Calculations on CdLi2S2 in P-4m2, #115 with HSEsol yield a theoretical least direct gap of 3.18 eV, a density of 3.38 g/cm³ and an energy above competing phases of 66 meV/atom.
With r²SCAN+U+rVV10, we obtain for MnAgCl4 in P21/c, #14 a net moment of 0.67 μB per atom.
Experimentally, SnHgK2Se4 (tetragonal) has a density of 5.237 g/cm³ (X-ray density). Calculations on SnHgK2Se4 in I-42m, #121 with r²SCAN+rVV10 yield a density of 5.28 g/cm³, an energy above competing phases of -26 meV/atom and a cohesive energy of 2.99 eV/atom.
With r²SCAN, we obtain for NaBF4 in P3121, #152 a shear modulus of 15 GPa and a Young's modulus of 38 GPa.
Calculations on Al2Au2K in I4/mmm, #139 with GGA-PBE yield an energy of formation of -0.34 eV per atom.
Calculations on ZrCrS2 in P-3m1, #164 with r²SCAN yield a theoretical band gap of 0.00 eV.
Calculations on MnLi4O4F in I-4, #82 with r²SCAN+rVV10 yield a largest atomic moment of 1.48 μB, a magnetisation of 0.23 T and a lead of parallel spins over the best other order of 2 meV per magnetic atom.
With HSE, we obtain for MgPb2O2Cl2 in I4/mmm, #139 a theoretical least direct gap of 3.60 eV, a density of 6.73 g/cm³ and an energy above competing phases of 110 meV/atom.
With PBE against the same mixture, we obtain for BaCo12B6 in R-3m (compare: mixture) an energy in PBE above the mixture of its competing phases of -80 meV per atom.
Calculations on Li5NBr2 in P4/mmm, #123 with GGA-PBE yield a net moment of 0.00 μB per atom.
Calculations on PdNiF4 in I-4m2, #119 with r²SCAN+U yield an energy of formation of -1.76 eV per atom.
Calculations on AlCu2BS4 in P-42m, #111 with HSE yield a net moment of 0.00 μB per atom.
Calculations on Lu3Ta2O10H in Pc, #7 with r²SCANh yield a theoretical band gap of 4.90 eV.
With r²SCAN+rVV10, we obtain for Bi2Ge5Te8 in P-3m1 a volume of 29.1 Å³ per atom.
Calculations on SnPdLi2 in F-43m, #216 with GGA-PBE yield a density of 6.11 g/cm³, an energy above competing phases of -62 meV/atom, a cohesive energy of 3.11 eV/atom and a states at Fermi level of 0.35 per eV per atom.
Calculations on Mg2Ag2TeO6 in C2/m, #12 with r²SCAN yield a density of 5.34 g/cm³, an energy above competing phases of 17 meV/atom and a cohesive energy of 4.18 eV/atom.